DFT results

* HF adsorbed at 1.0 nm⁻² on hydroxylated bixbyite Y<sub>2</sub>O<sub>3</sub>(111) bearing 3.1 bridge-bonded OH per nm², 1.94 nm² slab cell: HSE06//r2SCAN+rVV10 (remark: a rebuilt layer, which a real surface needn't reach) vacuum level shift relative to the unmodified surface, referenced to the electrostatic potential deep in the slab -0.12 eV
* perovskite BaTiO<sub>3</sub> with 6 Ba replaced by Y and 6 Ti by Al in a supercell of 8 formula units, one SQS, stress-free, space group Cc: HSE06 on r2SCAN+rVV10 geometries (remark: not checked against measurements) calculated band gap 4.45 eV
* reaction Si2Cl6* → 2 SiCl3* on Co/Si-terminated CoSi(100) precovered with 2.6 Me-amd per nm², 1.56 nm² cell, Me-amd: N,N'-dimethylacetamidinate: RPBE//rev-vdW-DF2 (remark: the barrier may be too high, as the path starts above the reactants' lowest state; the barrier may be too low, as DFT didn't follow the whole path) transition-state energy referenced to the vapour-phase reactant 2.72 eV
* Ge dangling bond (backed by two Si and one Ge) with added OH near the interface of SiO2 on relaxed Si0.25Ge0.75(001), in the Si<sub>0.25</sub>Ge<sub>0.75</sub>, 0.9 Å away from interface 1: TASK (remark: one site in one model; one charge is only metastable; a lower structure may be missing; the passivant also bonds to other atoms; its rebonding leaves an atom further out short of a bond; the same calculation in HSE06 missed its lab check) thermodynamic charge transition level ε(+2/+1) referenced to the Si<sub>0.25</sub>Ge<sub>0.75</sub> valence band maximum -0.40 eV, thermodynamic charge transition level ε(+2/0) referenced to the Si<sub>0.25</sub>Ge<sub>0.75</sub> valence band maximum -0.77 eV, thermodynamic charge transition level ε(+1/0) referenced to the Si<sub>0.25</sub>Ge<sub>0.75</sub> valence band maximum -1.14 eV
* Co/Si-terminated CoSi<sub>2</sub>(110) with adsorbed CH<sub>3</sub>C(CH<sub>2</sub>)NCCHN: rev-vdW-DF2 (remark: this method missed its lab check) formation energy taking CH<sub>4</sub>(g), NH<sub>3</sub>(g) and H<sub>2</sub>(g) as reference states 5.45 eV
* baddeleyite-type hafnium oxide, scandium–vacancy complex (Sc<sub>Hf</sub>–V<sub>O</sub>), charge 0, spin 1/2, on the O site with 3 Hf at a mean 2.08 Å, about C1 symmetry, nucleus: O with 2 Hf at 2.02 to 2.04 Å and 1 Sc at 2.12 Å, 3.65 Å from the atom with the most spin: hybrid DFT (HSE06) isotropic part of the ¹⁷O hyperfine tensor -9.09 MHz, A<sub>dip</sub>(¹⁷O) (A∥ = A<sub>iso</sub> + 2A_dip) -2.40 MHz, ¹⁷O quadrupolar coupling constant C<sub>Q</sub> 0.84 MHz, asymmetry parameter of the electric-field-gradient (EFG) tensor 0.48, net spin within the atom's Voronoi cell 0.035 electrons, site-projected net spin of s character (PAW sphere) 0.001 electrons
* pseudomorphic Si on Si0.75Ge0.25(001), Si atom (bonded to 3 Si at 2.36 Å and 1 Ge at 2.40 Å; 4.1 Å from the defect's centre; 7.6 Å into the Si0.75Ge0.25 from the interface) at interstitial H (charge +1; 8.2 Å into the Si0.75Ge0.25 from the interface) in a stack: HSE06 ΔSCF (remark: atoms' shifts narrowly missed their lab check; one small model of the interface; the frozen core made Si's shifts 12% too large in test molecules) ΔE<sub>B</sub>(Si 2p) relative to the same atom in the defect-free system 0.29 eV
* Al-site Ga near the a-Al<sub>2</sub>O<sub>3</sub>/a-InGa<sub>3</sub>Zn<sub>2</sub>O<sub>8</sub> interface, 4.8 Å into the amorphous Al2O3 from interface 2, at a site bonded to 5 O, Fermi level at the VBM of amorphous InGa3Zn2O8, against α-Ga and fcc Al: hybrid DFT (HSE06) (remark: one site in one model; a hybrid's energy for a metal is a doubtful reference; not checked against measurements) defect formation energy in charge state 0 2.81 eV
* protonolysis reaction Rh(NH<sub>2</sub>)<sub>2</sub>F<sub>4</sub>(g) + NH<sub>3</sub>(g) → Rh(NH<sub>2</sub>)<sub>3</sub>F<sub>3</sub>(g) + HF(g): ωB97M-V//ωB97X-D3(BJ) (remark: this method missed its lab check on activation energies; spin-contaminated; part of the path wasn't followed, so the barrier may be higher) Δ‡H at 298 K (doublet PES, referenced to separated reactants) 109.1 kJ mol⁻¹
* initially bare α-Al2O3(0001), after replacing 7.3 O per nm² by S, reaction O(surface) + H2S(g) → S(surface) + H2O(g), 1.37 nm² slab cell: (RPA+rSE)@PBEsol//r2SCAN+rVV10 (remark: not checked against measurements; a rebuilt layer, which a real surface needn't reach) ΔE<sub>r</sub> averaged over coverage from 0 to this value 0.84 eV
* a regular Si-Si bond with added NH near the interface of SiO2 on Si(001), 0.2 Å into the amorphous SiO2 from interface 2: HISS (remark: one site in one model; shallow levels aren't counted; a lower structure may be missing) stable defect charge state q from VBM to CBM of Si 0.00 e
* WN (Pm-3m), Os migration by the interstitial mechanism: DFT (r2SCAN) (remark: not checked against measurements; a lower, disordered structure isn't counted; a lower resting form isn't counted; a lower path may be missing) barrier to long-range 3D migration 4.96 eV, highest saddle-point energy along the Os diffusion path relative to bulk Os 7.45 eV, diffusion barrier between interstitial sites, excluding paths that rest on a host atom's site 7.47 eV